compound	symmetry	theory	remark	result	experiment
ZrSiS(001)/Ni(100) interface	-	r2SCAN+rVV10	-	separation work 2.47 J/m²; minimum interfacial distance 2.28 Å; contact potential difference Φ(ZrSiS) − Φ(Ni) -0.278 eV	-
Y3TaO7(010)/LiC(011) stack, coincidence cell 2	-	r2SCAN+rVV10 with HSE06 band edges	-	valence band offset E_v(Y3TaO7) − E_v(LiC) 0.0908 eV; conduction band offset E_c(Y3TaO7) − E_c(LiC) 0.513 eV	-
Mo(110) bonded to Hf-terminated orthorhombic perovskite-type SrHfO3(101)	-	r2SCAN+rVV10	this method failed a lab check: a work of adhesion's change between two substrates	ideal work of separation (W_sep) 1.80 J/m²; interfacial work of adhesion (bounded above by 2γ of the metal) 1.80 J/m²; contact angle (CA) 118 deg	-
HoAuSn(110)/CuGaSe2(110) stack	-	r2SCAN+rVV10 with HSE06 band edges	4f levels left out	valence band offset E_v(HoAuSn) − E_v(CuGaSe2) 0.982 eV; conduction band offset E_c(HoAuSn) − E_c(CuGaSe2) -0.342 eV	-
interface of CdSe with Zn0.375Cd0.5625Mg0.0625Se, coherently strained to (001)-oriented Zn0.125Cd0.875Se	-	HSE06 with spin–orbit coupling	-	conduction band offset E_c(Zn0.375Cd0.5625Mg0.0625Se) − E_c(CdSe) 0.270 eV; valence band offset E_v(CdSe) − E_v(Zn0.375Cd0.5625Mg0.0625Se) 0.00219 eV; computed band gap E_g of CdSe 1.37 eV; computed band gap E_g of Zn0.375Cd0.5625Mg0.0625Se 1.65 eV	-
Ta6Co16Si7	Fm-3m	r2SCAN meta-GGA	-	ρ 10.74 g/cm3; energy relative to the most stable decomposition products -30 meV atom⁻¹; E_coh per atom 5.86 eV/atom; density of states at the Fermi energy 0.70 per eV per atom	-
Au(001) bonded to Al2O3(01−12) (corundum type)	-	r2SCAN+rVV10 with HSE06 band edges	-	n-type SBH 4.54 eV	Au on Al2O3 (amorphous): Schottky barrier for electrons 4.1 eV (ALD film on (100) Si, not crystallized, internal photoemission)
Ti3B4(001)/Li2Te(110) interface, coincidence cell 2	-	r2SCAN+rVV10	this method failed a lab check: work of separation	separation work 0.922 J/m²	-
Zn0.375Cd0.625Se/Hg0.125Zn0.5625Cd0.3125Se on InP(001)	-	HSE06 with spin–orbit coupling	-	conduction band offset E_c(Hg0.125Zn0.5625Cd0.3125Se) − E_c(Zn0.375Cd0.625Se) -0.0457 eV; valence band offset E_v(Zn0.375Cd0.625Se) − E_v(Hg0.125Zn0.5625Cd0.3125Se) -0.0665 eV; computed band gap E_g of Zn0.375Cd0.625Se 1.62 eV; computed band gap E_g of Hg0.125Zn0.5625Cd0.3125Se 1.51 eV	-
SbI3(0001)/hexagonal MoTe2(0001) stack	-	r2SCAN+rVV10 with HSE06 band edges	-	valence band offset E_v(SbI3) − E_v(MoTe2) -1.00 eV; conduction band offset E_c(SbI3) − E_c(MoTe2) -0.0240 eV	-
Fm-3m Ba2MgWO6(100) on P-4m2 AlGaAs2(001) [zincblende (100)], fit 3	-	r2SCAN+rVV10 with HSE06 band edges	-	valence band offset E_v(Ba2MgWO6) − E_v(AlGaAs2) -2.91 eV; conduction band offset E_c(Ba2MgWO6) − E_c(AlGaAs2) -0.375 eV	-
interface of AlAs1−xPx (x = 0.1875) with GaAs, coherently strained to (001)-oriented GaAs	-	HSE06 with spin–orbit coupling	-	conduction band offset E_c(GaAs) − E_c(AlAs0.8125P0.1875) -0.00324 eV; valence band offset E_v(AlAs0.8125P0.1875) − E_v(GaAs) -0.652 eV; computed band gap E_g of AlAs0.8125P0.1875 1.96 eV; computed band gap E_g of GaAs 1.30 eV	-
Mo5Si3(100)/TiW(100) [bcc (100)] interface	-	r2SCAN+rVV10	-	separation work 4.53 J/m²; minimum interfacial distance 2.36 Å; contact potential difference Φ(Mo5Si3) − Φ(TiW) 0.704 eV	-
BeTa in contact with a-Al2O3	-	r2SCAN meta-GGA	a learned potential made the glass; this method failed a lab check: effective work function on HfO₂	EWF 3.86 eV	-
ZnWO4(111)/CaO2(001) interface	-	r2SCAN+rVV10	-	separation work 0.455 J/m²; minimum interfacial distance 2.35 Å; interface dipole (ID) 0.00270 eV	-
Ta(110)/BiInO3(100) interface	-	r2SCAN+rVV10	-	minimum interfacial distance 1.98 Å; interface dipole (ID) -0.188 eV	-
Cu3Al(100)/TiSb2(101) interface	-	r2SCAN+rVV10	-	separation work 1.90 J/m²; minimum interfacial distance 2.44 Å; contact potential difference Φ(Cu3Al) − Φ(TiSb2) 0.640 eV	-
PtIn2(111)/TiO2(112) (I4_1/amd) interface	-	r2SCAN+rVV10 with HSE06 band edges	this method failed a lab check: a barrier's change between two metals on one substrate	n-type SBH 0.203 eV; p-type SBH 3.39 eV	-
YCrO3(100)/GaSb(110) stack	-	r2SCAN+rVV10 with HSE06 band edges	-	valence band offset E_v(YCrO3) − E_v(GaSb) -2.30 eV; conduction band offset E_c(YCrO3) − E_c(GaSb) 1.52 eV	-
Na(100)/CuCrO2(1-102) interface	-	r2SCAN+rVV10	-	minimum interfacial distance 2.30 Å; interface dipole (ID) -1.25 eV	-
WSSe monolayer (Se side down) contacted by Mo(100)	-	r2SCAN+rVV10 with HSE06 band edges	this method failed a lab check: a barrier's change between two contacts, against spectra	n-type SBH 0.791 eV; p-type SBH 1.14 eV	-
interface of CdS1−xSex (x = 0.1875) with HgxZn1−xSe (x = 0.4375), coherently strained to (001)-oriented Zn0.125Mg0.875Se	-	HSE06 with spin–orbit coupling	-	conduction band offset E_c(Hg0.4375Zn0.5625Se) − E_c(CdS0.8125Se0.1875) -0.291 eV; valence band offset E_v(CdS0.8125Se0.1875) − E_v(Hg0.4375Zn0.5625Se) -0.643 eV; computed band gap E_g of CdS0.8125Se0.1875 1.91 eV; computed band gap E_g of Hg0.4375Zn0.5625Se 0.975 eV	-
interface of AlxGa1−xN (x = 0.375) with AlxGa1−xN (x = 0.25), coherently strained to (0001)-oriented GaN	-	HSE06 with spin–orbit coupling	this method failed a lab check: barrier for holes	valence band offset E_v(Al0.375Ga0.625N) − E_v(Al0.25Ga0.75N) -0.0562 eV	-
AlP(110)/cubic GaN(110) interface	-	r2SCAN+rVV10	-	separation work 1.99 J/m²; minimum interfacial distance 1.78 Å; interface dipole (ID) 0.351 eV	-